formula  symmetry  case  method  V/N [Å^3/atom]
Ge₂AlTaO₆  R-3  R-3 atomic arrangement with 0% mixed pairs  rev-vdW-DF2  12.7
ordered In₀.₅Al₀.₅Sb₀.₅As₀.₅  P3m1  -  optB88-vdW  30.0
Cd₃SnSe₄  I4/mmm  -  PBEsol  23.3
LuGaO₃  R3m  -  r²SCAN  12.8
Au₃Ta  Pmmn  -  PBEsol  16.9
PtPdTi₁₀  C2/m  -  PBEsol  15.9
PbPt₅Ge  P4/mmm  -  HSEsol  16.3
NbP₆O₁₂  R-3  -  r²SCAN  15.3
La₅SbBi₄  I4/m  -1% [001] uniaxial strain  r²SCAN  36.3
AlBNP  P3m1  -  rVV10  11.1
BiSb₃S₂Se₂Te₂  Pm  -1.2% [100] uniaxial strain  r2SCAN+D3(BJ)  28.9
InHg₂Y₂  P4/mbm  -  PET-OMAD-S (machine-learned potential)  24.6
W5Al2C3  R-3m  -4.5% biaxial strain in the (11-20) plane  PBEsol  12.1
AlTiO₃  Pnma  +3% biaxial strain parallel to (001)  PET-OMat-S (machine-learned potential)  9.7
ZrSnBr₆  C2/m  -  vdW-DF  36.7
Sn₄Rh₃  R-3m  -  r²SCAN  18.9